DFT results

formula, symmetry, case, theory, remark, result
monoclinic gallium(III) oxide, -, "titanium substitutional on gallium, Ga site with 6 O ligands, mean bond length 2.00 Å, net spin moment 0 μB when the charge is +1 and 1 μB when it is 0", DD-r2SCAN, the host also self-traps holes; such values missed their lab check, "vertical optical emission energy, defect to valence band, charge 0 before capture 2.86 eV; Franck-Condon photoionization energy for hole release from charge +1 5.16 eV"
cubic diamond (carbon), -, "nitrogen–vacancy centre, net magnetization 0 μB (q = +1), 1 μB (q = 0)", HISS, may be a broken-symmetry spin state; such values missed their lab check, "E_em for electron capture at q = +1 (vertical, if radiative) 5.13 eV; vertical photoionisation energy for electron release from charge state 0 5.38 eV; vertical optical emission energy, defect to valence band, charge 0 before capture 0.64 eV; Franck-Condon photoionization energy for hole release from charge +1 0.89 eV"
C-type yttria, -, "bismuth substitutional on yttrium, Y site surrounded by 6 O atoms averaging 2.28 Å away, m_tot(q = -1) = 1 μB, m_tot(q = -2) = 0 μB, q = -2 not in its ground-state configuration", HSE06 hybrid DFT, one charge is never the lowest (negative U); the host also self-traps holes; such energies were too low in their lab check, "vertical optical emission energy, defect to valence band, charge -2 before capture 3.34 eV"
zinc-blende SiGe, #216, "zinc substitutional on silicon, ordered alloy, total magnetic moment 1 μB for q = -1 and 0 μB for q = -2", DD-r2SCAN, such values missed their lab check, "E_em for electron capture at q = -1 (vertical, if radiative) 0.60 eV; Franck-Condon photoionization energy for hole release from charge -1 0.50 eV"
alpha-gallium nitride, -, "pair made of a phosphorus substitutional on nitrogen and a fluorine interstitial defect, spin state with total moment 1 μB for defect charge +2 and 0 μB for defect charge +1, metastable form of the defect at charge +1", HISS, it has rearranged away from the named sites; one charge is never the lowest (negative U); such values missed their lab check, "E_em for electron capture at q = +2 (vertical, if radiative) 1.35 eV; vertical photoionisation energy for electron release from charge state +1 2.85 eV; vertical optical emission energy, defect to valence band, charge +1 before capture 1.21 eV; Franck-Condon photoionization energy for hole release from charge +2 2.71 eV"
hexagonal lanthana, #164, "iron substitutional on lanthanum, net magnetization 4 μB (q = -1), 3 μB (q = -2)", HSE06 hybrid DFT, it has rearranged away from the named sites; the host also self-traps holes; such energies were too low in their lab check, "vertical optical emission energy, defect to valence band, charge -2 before capture 2.71 eV"
monoclinic HfO2, P21/c, "Mg on Hf's site next to a vacancy of O, on the O site with 3 Hf neighbours at a mean 2.08 Å, net spin 0 μB at charge 0 and 1 μB at charge -1, in a metastable form at charge 0", r2SCAN meta-GGA, the host also self-traps holes; such energies were too low in their lab check, "vertical optical emission energy, defect to valence band, charge -1 before capture 2.45 eV"
diamond cubic silicon, -, "pair made of substitutional indium and substitutional platinum, net magnetization 1 μB (q = 0), 0 μB (q = -1)", HSE06 hybrid DFT, such energies were too low in their lab check, "E_em for electron capture at q = 0 (vertical, if radiative) 0.28 eV; vertical photoionisation energy for electron release from charge state -1 0.60 eV; vertical optical emission energy, defect to valence band, charge -1 before capture 0.54 eV; Franck-Condon photoionization energy for hole release from charge 0 0.86 eV"
rutile TiO2, P42/mnm, "Hg on Ti's site, net spin 1 μB at charge -1 and 0 μB at charge -2", HSE06 hybrid DFT, one charge is never the lowest (negative U); depends on the cell's size; such energies were too low in their lab check, "E_em for electron capture at q = -1 (vertical, if radiative) 1.74 eV"
alpha-Al2O3, R-3c, "vanadium (V, which isn't a vacancy) on Al's site, net spin 1 μB at charge +1 and 2 μB at charge 0", HSE06 hybrid DFT, such energies were too low in their lab check, "E_em for electron capture at q = +1 (vertical, if radiative) 4.16 eV; vertical photoionisation energy for electron release from charge state 0 6.62 eV; vertical optical emission energy, defect to valence band, charge 0 before capture 1.49 eV; Franck-Condon photoionization energy for hole release from charge +1 3.96 eV"
zircon (ZrSiO4), -, "zirconium-site vacancy, net magnetization 1 μB (q = +1), 0 μB (q = 0)", r2SCAN meta-GGA, the spin is unsure; such energies were too low in their lab check, "E_em for electron capture at q = +1 (vertical, if radiative) 3.71 eV; Franck-Condon photoionization energy for hole release from charge +1 1.53 eV"
low quartz (silica), -, "pair made of a gallium substitutional on silicon and a zirconium substitutional on silicon, spin state with total moment 2 μB for defect charge +1 and 1 μB for defect charge 0, metastable form of the defect at charge +1", DD-r2SCAN, the same atoms are lower as another defect; such values missed their lab check, "E_em for electron capture at q = +1 (vertical, if radiative) 7.12 eV; vertical photoionisation energy for electron release from charge state 0 10.22 eV; vertical optical emission energy, defect to valence band, charge 0 before capture 0.36 eV; Franck-Condon photoionization energy for hole release from charge +1 3.46 eV"